At the r2SCAN+SOC level, LuScAu2O6 [P2/m] (+1.5% biaxial strain in the (100) plane) shows a strain energy of 6.608 meV atom⁻¹ and an average in-plane stress (tensile positive) of 5.172 GPa.
At the r²SCAN level, chalcopyrite AgGaS2 [I-42d] (+2.4% uniaxial strain along [110], other dimensions held) shows a strain energy of 4.038 meV atom⁻¹ and a σ_uniaxial (tensile > 0) of 2.456 GPa.
At the r²SCAN level, B20 RuGe [P2_13, #198] (+1% uniaxial strain along [110], other dimensions held) shows a strain energy of 1.442 meV atom⁻¹ and a σ_uniaxial (tensile > 0) of 3.173 GPa.
At the rMS-RPBEl level, ordered Ge0.75Si0.25 [R3m, #160] (-1% biaxial strain in the (0001) plane) shows a strain energy of 2.415 meV atom⁻¹ and an average in-plane stress (tensile positive) of -1.702 GPa.
According to PET-OMat-S (machine-learned potential), ordered Sr0.75Ca0.25O [Pm-3m, #221] (+1% uniaxial strain along [001], other dimensions held) has a strain energy of 0.826 meV atom⁻¹ and a σ_uniaxial (tensile > 0) of 1.561 GPa.
At the PET-MAD-S 1.6 (machine-learned potential) level, Al4NPAs2 [P-42m, #111] (-1% biaxial strain in the (001) plane) shows a strain energy of 1.779 meV atom⁻¹ and an average in-plane stress (tensile positive) of -1.564 GPa.
According to PET-MAD-S 1.6 (machine-learned potential), ordered ZnS0.2Te0.8 [R3m, #160] (+2.25% shear strain between [11-20] and [0001]) has a strain energy of 0.983 meV atom⁻¹ and a shear stress of 0.523 GPa.
At the PET-OMat-S (machine-learned potential) level, Pd2Si3 [P6_3/mmc, #194] (+2.4% uniaxial strain along [0001]) shows a strain energy of 4.000 meV atom⁻¹ and a σ_uniaxial (tensile > 0) of 3.033 GPa.
At the r²SCAN level, WAlO4 [C2/m, #12] (+2% biaxial strain in the (001) plane, other dimensions held) (remark: doubtful: two programs disagree under PBEsol) shows a strain energy of 14.72 meV atom⁻¹.
According to AM05, zinc-blende Si0.5Ge0.5 (+2% biaxial strain in the (110) plane, other dimensions held) has a strain energy of 10.05 meV atom⁻¹ and an average in-plane stress (tensile positive) of 3.570 GPa.
At the PET-OMat-S+D3(BJ) (machine-learned potential) level, Ca2SSe [P4/mmm] (+1.5% biaxial strain in the (001) plane) shows a strain energy of 4.489 meV atom⁻¹ and an average in-plane stress (tensile positive) of 1.945 GPa.
According to PET-OMAD-S (machine-learned potential), AlB2N3 [Imm2] (-1.5% uniaxial strain along [010], other dimensions held) has a strain energy of 3.304 meV atom⁻¹ and a σ_uniaxial (tensile > 0) of -9.960 GPa.
According to LDA, InSbSSe2 [P3m1] (+1.5% shear strain between [11-20] and [1-100]) has a strain energy of 0.484 meV atom⁻¹ and a shear stress of 0.424 GPa.
At the PBEsol+D3(BJ) level, ZnTe [F-43m] (+0.8% uniaxial strain along [111]) shows a strain energy of 0.430 meV atom⁻¹ and a σ_uniaxial (tensile > 0) of 0.662 GPa.
At the MEAM (force field) level, rock-salt TiN [Fm-3m, #225] (+2.4% biaxial strain in the (111) plane) shows a strain energy of 15.78 meV atom⁻¹ and an average in-plane stress (tensile positive) of 10.24 GPa.
At the PET-OMat-S (machine-learned potential) level, Ti2CuGe [P4/mmm, #123] (-0.5% biaxial strain in the (001) plane) shows a strain energy of 0.261 meV atom⁻¹ and an average in-plane stress (tensile positive) of -0.570 GPa.
According to r2SCAN+D3(BJ), wurtzite InP (+1.5% shear strain between [11-20] and [0001]) has a strain energy of 0.501 meV atom⁻¹ and a shear stress of 0.421 GPa.
At the PBEsol level, GeSi2 [I4_1/amd, #141] (+2% uniaxial strain along [100], other dimensions held) shows a strain energy of 4.243 meV atom⁻¹ and a σ_uniaxial (tensile > 0) of 3.288 GPa.
According to PBEsol, NaICl2 [C2/c, #15] (+2% biaxial strain in the (001) plane, other dimensions held) has a strain energy of 2.225 meV atom⁻¹ and an average in-plane stress (tensile positive) of 0.562 GPa.
According to BEEF-vdW, As4Se3 [R-3m] (+0.75% uniaxial strain along [1-100]) has a strain energy of 0.305 meV atom⁻¹ and a σ_uniaxial (tensile > 0) of 0.525 GPa.
At the PBEsol+D3(BJ) level, ordered In0.5Al0.5P0.5Sb0.5 [Pmm2, #25] (-1% biaxial strain in the (001) plane) shows a strain energy of 1.464 meV atom⁻¹ and an average in-plane stress (tensile positive) of -0.888 GPa.
According to r²SCAN, alpha-AgGaO2 (+3% uniaxial strain along [1-100], other dimensions held) has a strain energy of 7.946 meV atom⁻¹ and a σ_uniaxial (tensile > 0) of 7.059 GPa.
According to MACE-MPA-0+D3(BJ) (machine-learned potential), ordered Ge0.5Si0.5O2 [Cmmm, #65] (-3% biaxial strain in the (001) plane, other dimensions held) has a strain energy of 29.79 meV atom⁻¹ and an average in-plane stress (tensile positive) of -19.89 GPa.
According to PBEsol, Sc2AlN3 [P-3m1, #164] (+2.4% biaxial strain in the (0001) plane) has a strain energy of 18.58 meV atom⁻¹ and an average in-plane stress (tensile positive) of 11.78 GPa.
According to PBEsol, BeHg2Zn2Se5 [I-4m2, #119] (-2.4% uniaxial strain along [100]) has a strain energy of 2.851 meV atom⁻¹ and a σ_uniaxial (tensile > 0) of -1.628 GPa.
At the PET-MAD-S 1.6 (machine-learned potential) level, ordered Ga0.25Al0.75P0.5Sb0.5 [R3m, #160] (+2.4% shear strain between [11-20] and [1-100]) shows a strain energy of 1.691 meV atom⁻¹ and a shear stress of 0.882 GPa.
At the LDA level, ordered Cd0.25Zn0.75Se0.25Te0.75 [Amm2, #38] (-0.5% biaxial strain in the (010) plane) shows a strain energy of 0.423 meV atom⁻¹ and an average in-plane stress (tensile positive) of -0.508 GPa.
At the r²SCAN level, BaAg2SiS2Te2 [C2, #5] (+0.8% biaxial strain in the (001) plane) shows a strain energy of 0.451 meV atom⁻¹ and an average in-plane stress (tensile positive) of 0.326 GPa.
At the non-SCC DFTB (tight binding) level, SiO2 [C2] (-2.4% biaxial strain in the (010) plane) shows a strain energy of 4.742 meV atom⁻¹ and an average in-plane stress (tensile positive) of -2.178 GPa.
According to WC, BeGaAlSe4 [I-4, #82] (+0.8% biaxial strain in the (001) plane) has a strain energy of 0.566 meV atom⁻¹ and an average in-plane stress (tensile positive) of 0.579 GPa.
According to rigid-ion Morse (force field), MgZn2O3 [I-4m2] (-1.5% biaxial strain in the (110) plane) has a strain energy of 1.331 meV atom⁻¹ and an average in-plane stress (tensile positive) of -1.246 GPa.
At the Stillinger-Weber (force field) level, ordered ZnS0.25Se0.5Te0.25 [I-42m, #121] (-3% uniaxial strain along [001], other dimensions held) shows a strain energy of 7.717 meV atom⁻¹ and a σ_uniaxial (tensile > 0) of -3.550 GPa.